Formula; Space group; System; Functional; Calculated Eg^dir [eV]
ordered Mg0.5Hg0.5O; R-3m; uniaxially strained by +1.2% along [0001]; rev-vdW-DF2; 2.077